Crystal	Space group	Theory	Lowest zone-center optical phonon frequency (negative if imaginary) [cm⁻¹]
ordered Mo<sub>0.25</sub>W<sub>0.75</sub>	Immm	optB88-vdW	121.8